DFT results

ordered Ba₀.₅Sr₀.₅MgPH [P3m1], 1:1 superlattice; PET-OMat-S (machine-learned potential); formation energy -0.79 eV per atom